## 4H-SiC in P63mc, interstitial Mg, 4H polytype, charge +2, no free-carrier scattering, 1e20 defects/cm³
r2SCAN + T-matrix and Boltzmann transport results
remark: this method missed its lab check on dopants that give free carriers; the defect's scattering is probably a little low
mean phonon-defect scattering rate from the force-constant change alone (2 THz): 0.053 ns⁻¹
mean phonon-defect scattering rate from the force-constant change alone (3 THz): 0.29 ns⁻¹
mean phonon-defect scattering rate from the force-constant change alone (4 THz): 0.97 ns⁻¹
mean phonon-defect scattering rate from the force-constant change alone (6 THz): 6.6 ns⁻¹
mean phonon-defect scattering rate from the force-constant change alone (8 THz): 54 ns⁻¹
mean phonon-defect scattering rate from the force-constant change alone (12 THz): 160 ns⁻¹

## corundum-type Ga2O3, Ti_Ga center, defect charge +1, concentration 1e20 cm⁻³, carrier-phonon scattering not included
r2SCAN + T-matrix and Boltzmann transport results
remark: this method missed its lab check on dopants that give free carriers; the defect's scattering is probably a little low
mean phonon-defect scattering rate from the force-constant change alone (1.5 THz): 0.22 ns⁻¹
mean phonon-defect scattering rate from the force-constant change alone (2 THz): 0.90 ns⁻¹
mean phonon-defect scattering rate from the force-constant change alone (3 THz): 9.6 ns⁻¹
mean phonon-defect scattering rate from the force-constant change alone (4 THz): 39 ns⁻¹
mean phonon-defect scattering rate from the force-constant change alone (6 THz): 24 ns⁻¹
mean phonon-defect scattering rate from the force-constant change alone (8 THz): 63 ns⁻¹

## diamond (C), F_i center, defect charge +1, concentration 1e20 cm⁻³, carrier-phonon scattering not included
r2SCAN + T-matrix and Boltzmann transport results
remark: this method missed its lab check on dopants that give free carriers; rough, as an atom is too loosely held to be harmonic
mean phonon-defect scattering rate from the force-constant change alone (4 THz): 1.1 ns⁻¹
mean phonon-defect scattering rate from the force-constant change alone (6 THz): 240 ns⁻¹
mean phonon-defect scattering rate from the force-constant change alone (8 THz): 11 ns⁻¹
mean phonon-defect scattering rate from the force-constant change alone (12 THz): 20 ns⁻¹
mean phonon-defect scattering rate from the force-constant change alone (16 THz): 76 ns⁻¹
mean phonon-defect scattering rate from the force-constant change alone (24 THz): 93 ns⁻¹